First-principles data

When the (10-11) Fe7 Pt6 surface in R-3m (8.1 Å thick) is calculated with r²SCAN, the magnetization M is 1.8 μB per atom. When the (010) Co2 Ni1 Pt6 surface in Fmmm (5.6 Å thick) is calculated with r²SCAN, the magnetization M is 0.9 μB per atom. We ran HSE06 on Cr3TeSe8 in P-3m1 and found that its magnetization M is 0.6 μB per atom. We ran HSE06 on CuSiF6 in P-1 and found that its magnetization M is 0.1 μB per atom. We ran r²SCAN on the (100) surface of GdVO3 in Pnma (8.4 Å film) (remark: not the ground state) and found that its magnetization M is 1.8 μB per atom. We ran PBEsol on the (001) Au2 Tm1 surface in I4/mmm (9.0 Å thick) and found that its magnetization M is 0.4 μB per atom. When MnFePtAl3 in I4/mmm is calculated with BEEF-vdW, the magnetization M is 0.3 μB per atom. When the (100) Ca1 Fe1 Ge2 Mn1 surface in I-4m2 (3.9 Å thick) is calculated with HSE12s, the magnetization M is 1.2 μB per atom. We ran r²SCAN on a film with its surfaces parallel to the (010) planes of O4 Ta1 Ti1 (thickness ≈ 11 Å, indices referred to the ordered cell) and found that its magnetization M is 0.2 μB per atom. We ran r²SCAN on the (11-20) F6 Rb2 Rh1 surface in P-3m1 (5.9 Å thick) and found that its magnetization M is 0.1 μB per atom. When the (11-20) surface of InCrO2 in R-3m (6.0 Å film) is calculated with PBEsol, the magnetization M is 0.7 μB per atom. When a (110) film of Co2Pt2NiAl (about 8 Å thick, with Cu for the outermost Al) is calculated with r²SCAN, the magnetization M is 0.8 μB per atom. When Rb2RuCl4Br2 in I4/mmm is calculated with HSE06, the magnetization M is 0.2 μB per atom. When Mn1 Rh1 Sb1 in F-43m is calculated with PBEsol+SOC, the magnetization M is 1.1 μB per atom. In the lab, Mn1 Rh1 Sb1 (F-43m) shows a saturation moment per atom of 1.21 μB (C1_b half-Heusler). When the (100) Ni2 Pt1 surface in C2/m (7.7 Å thick) is calculated with r²SCAN, the magnetization M is 0.8 μB per atom. When Co3 Fe3 Pd1 in I4mm is calculated with PBEsol, the magnetization M is 1.9 μB per atom. When the (001) Gd1 O4 Ru1 surface in P2_1/c (10.8 Å thick) is calculated with r²SCAN (remark: not the ground state; doubtful), the magnetization M is 1.2 μB per atom. We ran rev-vdW-DF2 on a two-dimensional (2D) nanosheet of α-TiCl3 (2 monolayers) and found that its magnetization M is 0.2 μB per atom. We ran MS-B86bl on the (100) P1 Te1 U1 surface in I4/mmm (8.0 Å thick) and found that its magnetization M is 0.3 μB per atom. When a film with its surfaces parallel to the (0001) planes of Co (thickness ≈ 10 Å, Fe substituted for the outermost Co) is calculated with HISS, the magnetization M is 2.3 μB per atom. When Cr1 F6 Na1 in Fm-3m is calculated with PBEsol+SOC, the magnetization M is 0.1 μB per atom. We ran r2SCAN+rVV10 on the (110) Co2 Fe5 Ni1 Pt2 surface in P4mm (5.7 Å thick) and found that its magnetization M is 2.1 μB per atom. We ran r²SCAN on Fe4 Mo1 V5 in P4/mmm (remark: doubtful) and found that its magnetization M is 0.3 μB per atom. When F1 Nd1 S1 in P4/nmm is calculated with TASK, the magnetization M is 1.0 μB per atom.